Crystal, Symmetry, Method, Result
triclinic CrMgLa2O6, "P-1, no. 2", r2SCAN meta-GGA, formation energy -3.19 eV/atom
orthorhombic Eu2PO3N, "Cmc21, no. 36", "r²SCAN+U, with Eu²⁺ and U = 5 eV", band gap with the 4f electrons by r2SCAN+U 2.33 eV